Calculated properties

CH₃C(CH₃)OH* → CH₃C(CH₂)OH* + H* on Pt(111); harmonic transition-state theory on rev-vdW-DF2 (remark: this method missed its lab check on barriers); log10 of the forward rate constant in s⁻¹ (200 °C): 6.2; log10 of the forward rate constant in s⁻¹ (300 °C): 7.4; log10 of the forward rate constant in s⁻¹ (400 °C): 8.2; log10 of the backward rate constant in s⁻¹ (300 °C, per site at unit coverages): 4.7